First-principles data

When HfTi3N4 [#221] is calculated with DFT-PBEsol (remark: doubtful: it includes the strain energy of another functional's geometry), the ΔH_mix relative to TiN (Fm-3m) and HfN (Fm-3m) is 37.57 meV per atom.